{"formula": "ZrSiO4", "sg": "I41/amd", "case": "Sr on Si's site", "xc": "DD-RSH-CAM", "remark": "this charge state isn't settled", "distance from the Sr atom to its nearest neighbour, O (charge 0) [Å]": 2.19, "displacement of the Sr atom from the lattice site (charge 0) [Å]": 0.77, "distance from the Sr atom to its nearest neighbour, O (charge -2) [Å]": 2.15, "displacement of the Sr atom from the lattice site (charge -2) [Å]": 0.81}